r2SCAN+rVV10 predicts that amorphous Ge32Se63S5 (remark: a learned potential made the glass) has a specific heat capacity in the harmonic approximation at 100 K of 0.217 kJ/(kg K), a specific heat capacity in the harmonic approximation at 150 K of 0.265 kJ/(kg K), a specific heat capacity in the harmonic approximation at 200 K of 0.291 kJ/(kg K), a specific heat capacity in the harmonic approximation at 250 K of 0.305 kJ/(kg K), a specific heat capacity in the harmonic approximation at room temperature of 0.313 kJ/(kg K) and a specific heat capacity in the harmonic approximation at 400 K of 0.322 kJ/(kg K).
r2SCAN+rVV10 predicts that amorphous Al39B38Si23 oxynitride with 47% N (remark: a learned potential made the glass) has a specific heat capacity in the harmonic approximation at 500 K of 1.07 kJ/(kg K) and a specific heat capacity in the harmonic approximation at 600 K of 1.15 kJ/(kg K).
r2SCAN+rVV10 gives Ta₀.₅₂Sc₀.₂₆Hf₀.₁₇Si₀.₀₅O₂.₁₃ glass (remark: a learned potential made the glass) a specific heat capacity in the harmonic approximation at 100 K of 0.137 kJ/(kg K), a specific heat capacity in the harmonic approximation at 150 K of 0.207 kJ/(kg K), a specific heat capacity in the harmonic approximation at 200 K of 0.263 kJ/(kg K), a specific heat capacity in the harmonic approximation at 250 K of 0.304 kJ/(kg K), a specific heat capacity in the harmonic approximation at room temperature of 0.336 kJ/(kg K) and a specific heat capacity in the harmonic approximation at 400 K of 0.377 kJ/(kg K).
r2SCAN+rVV10 gives Hf₀.₃₈Zr₀.₂₉La₀.₂₁Mg₀.₁₂OxNy glass (N/(N+O) = 0.4) (remark: a learned potential made the glass) a specific heat capacity in the harmonic approximation at 100 K of 0.140 kJ/(kg K), a specific heat capacity in the harmonic approximation at 150 K of 0.207 kJ/(kg K), a specific heat capacity in the harmonic approximation at 200 K of 0.258 kJ/(kg K), a specific heat capacity in the harmonic approximation at 250 K of 0.296 kJ/(kg K), a specific heat capacity in the harmonic approximation at room temperature of 0.323 kJ/(kg K) and a specific heat capacity in the harmonic approximation at 400 K of 0.357 kJ/(kg K).
r2SCAN+rVV10 predicts that Si₀.₈₂Al₀.₁₈OxNy glass (N/(N+O) = 0.68) (remark: a learned potential made the glass) has a specific heat capacity in the harmonic approximation at 100 K of 0.181 kJ/(kg K), a specific heat capacity in the harmonic approximation at 150 K of 0.336 kJ/(kg K), a specific heat capacity in the harmonic approximation at 200 K of 0.479 kJ/(kg K), a specific heat capacity in the harmonic approximation at 250 K of 0.603 kJ/(kg K), a specific heat capacity in the harmonic approximation at room temperature of 0.707 kJ/(kg K) and a specific heat capacity in the harmonic approximation at 400 K of 0.863 kJ/(kg K).
r2SCAN+rVV10 predicts that Ge₃₁S₁₂Se₅₇ glass (remark: a learned potential made the glass) has a specific heat capacity in the harmonic approximation at 500 K of 0.340 kJ/(kg K) and a specific heat capacity in the harmonic approximation at 600 K of 0.343 kJ/(kg K).
r2SCAN+rVV10 gives Sn₀.₆Ga₀.₂₁Al₀.₁₉O₁.₈ glass (remark: a learned potential made the glass) a specific heat capacity in the harmonic approximation at 100 K of 0.164 kJ/(kg K), a specific heat capacity in the harmonic approximation at 150 K of 0.254 kJ/(kg K), a specific heat capacity in the harmonic approximation at 200 K of 0.327 kJ/(kg K), a specific heat capacity in the harmonic approximation at 250 K of 0.383 kJ/(kg K), a specific heat capacity in the harmonic approximation at room temperature of 0.425 kJ/(kg K) and a specific heat capacity in the harmonic approximation at 400 K of 0.480 kJ/(kg K).
r2SCAN+rVV10 predicts that In₀.₅₆Al₀.₂₄Zn₀.₂O₁.₄ glass (remark: a learned potential made the glass) has a specific heat capacity in the harmonic approximation at 500 K of 0.504 kJ/(kg K) and a specific heat capacity in the harmonic approximation at 600 K of 0.521 kJ/(kg K).
r2SCAN+rVV10 gives B₀.₅₈H₀.₃₃Si₀.₀₉ glass (ρ = 1.526 g/cm³) (remark: a learned potential made the glass) a specific heat capacity in the harmonic approximation at 500 K of 1.81 kJ/(kg K) and a specific heat capacity in the harmonic approximation at 600 K of 1.98 kJ/(kg K).
r2SCAN+rVV10 gives amorphous Si75Al16B9 oxynitride with 55% N (remark: a learned potential made the glass) a specific heat capacity in the harmonic approximation at 100 K of 0.200 kJ/(kg K), a specific heat capacity in the harmonic approximation at 150 K of 0.356 kJ/(kg K), a specific heat capacity in the harmonic approximation at 200 K of 0.498 kJ/(kg K), a specific heat capacity in the harmonic approximation at 250 K of 0.620 kJ/(kg K), a specific heat capacity in the harmonic approximation at room temperature of 0.724 kJ/(kg K) and a specific heat capacity in the harmonic approximation at 400 K of 0.882 kJ/(kg K).
r2SCAN+rVV10 gives amorphous Ga46Sn44Zn10 oxide (remark: a learned potential made the glass) a specific heat capacity in the harmonic approximation at 100 K of 0.176 kJ/(kg K), a specific heat capacity in the harmonic approximation at 150 K of 0.264 kJ/(kg K), a specific heat capacity in the harmonic approximation at 200 K of 0.334 kJ/(kg K), a specific heat capacity in the harmonic approximation at 250 K of 0.386 kJ/(kg K), a specific heat capacity in the harmonic approximation at room temperature of 0.425 kJ/(kg K) and a specific heat capacity in the harmonic approximation at 400 K of 0.475 kJ/(kg K).
r2SCAN+rVV10 predicts that amorphous As20In18Se62 (remark: a learned potential made the glass) has a specific heat capacity in the harmonic approximation at 100 K of 0.214 kJ/(kg K), a specific heat capacity in the harmonic approximation at 150 K of 0.251 kJ/(kg K), a specific heat capacity in the harmonic approximation at 200 K of 0.268 kJ/(kg K), a specific heat capacity in the harmonic approximation at 250 K of 0.277 kJ/(kg K), a specific heat capacity in the harmonic approximation at room temperature of 0.282 kJ/(kg K) and a specific heat capacity in the harmonic approximation at 400 K of 0.288 kJ/(kg K).
r²SCAN predicts that amorphous Co62P24Si14 (remark: a learned potential made the glass) has a specific heat capacity in the harmonic approximation at 500 K of 0.495 kJ/(kg K) and a specific heat capacity in the harmonic approximation at 600 K of 0.503 kJ/(kg K).
r2SCAN+rVV10 gives amorphous Hf52Sc48 oxynitride with 50% N (remark: a learned potential made the glass) a specific heat capacity in the harmonic approximation at 100 K of 0.134 kJ/(kg K), a specific heat capacity in the harmonic approximation at 150 K of 0.206 kJ/(kg K), a specific heat capacity in the harmonic approximation at 200 K of 0.263 kJ/(kg K), a specific heat capacity in the harmonic approximation at 250 K of 0.305 kJ/(kg K), a specific heat capacity in the harmonic approximation at room temperature of 0.336 kJ/(kg K) and a specific heat capacity in the harmonic approximation at 400 K of 0.374 kJ/(kg K).
r2SCAN+rVV10 gives Hf₀.₇₅Mg₀.₂₅O₁.₇₅ glass (remark: a learned potential made the glass) a specific heat capacity in the harmonic approximation at 500 K of 0.365 kJ/(kg K) and a specific heat capacity in the harmonic approximation at 600 K of 0.377 kJ/(kg K).
r²SCAN gives non-crystalline B₈Co₁₈Fe₅₂P₂₂ (remark: a learned potential made the glass) a specific heat capacity in the harmonic approximation at 100 K of 0.247 kJ/(kg K), a specific heat capacity in the harmonic approximation at 150 K of 0.347 kJ/(kg K), a specific heat capacity in the harmonic approximation at 200 K of 0.405 kJ/(kg K), a specific heat capacity in the harmonic approximation at 250 K of 0.440 kJ/(kg K), a specific heat capacity in the harmonic approximation at room temperature of 0.463 kJ/(kg K) and a specific heat capacity in the harmonic approximation at 400 K of 0.488 kJ/(kg K).